Calculated properties

orthorhombic PbCd3SSe3 [Pmm2], antimony substitutional on lead (Sb_Pb), 1 in every 4 substituted | LDA (remark: doubtful: it includes the strain energy of another functional's geometry) | substitutional energy 1.14 eV
tetragonal Nb5Se4 [I4/m], tungsten substitutional on niobium (W_Nb) (12-fold site), 1 in every 15 substituted | rev-vdW-DF2 (remark: doubtful: it includes the strain energy of another functional's geometry) | substitutional energy 1.14 eV
cinnabar-type HgSe [P3221], copper substitutional on mercury (Cu_Hg), 1 in every 12 substituted | PBEsol | substitutional energy 0.73 eV
tolovkite (IrSbS), fluorine substitutional on sulfur (F_S), 1 in every 8 substituted | SevenNet-0 (machine-learned potential) | substitutional energy -0.33 eV
cubic Sr6TiO8 [Fm-3m], potassium substitutional on strontium (K_Sr), 1 in every 12 substituted | MACE-MPA-0 (machine-learned potential) | substitutional energy 3.07 eV
MgTa2Pd9 [P4/mmm], Mo substituting for Ta, 1 in 8 | PET-OMat-S (machine-learned potential) | substitutional energy 1.98 eV
chalcopyrite AgInSe2 [I-42d], sodium substitutional on silver (Na_Ag), 1 in every 8 substituted | SCAN+rVV10 (remark: doubtful: it includes the strain energy of another functional's geometry) | substitutional energy -1.81 eV
triclinic Li4TeO5 [P-1], fluorine substitutional on oxygen (F_O) (site 5 of 5), 1 in every 20 substituted | r²SCAN+rVV10 | substitutional energy -0.11 eV
cubic ScMnFe4 [F-43m], ruthenium substitutional on iron (Ru_Fe), 1 in every 16 substituted | r2SCAN | substitutional energy -0.52 eV
trigonal NbMo2SiC4 [P3m1], arsenic substitutional on carbon (As_C) (next to 3 Nb and 1 Si), 1 in every 16 substituted | PBEsol | substitutional energy 0.66 eV
tetragonal Sr2IrCoSi2 [P-4m2], platinum substitutional on iridium (Pt_Ir), 1 in every 4 substituted | PBEsol | substitutional energy -0.11 eV
monoclinic TiPt7 [C2/m], tantalum substitutional on titanium (Ta_Ti), 1 in every 4 substituted | PBEsol | substitutional energy 0.57 eV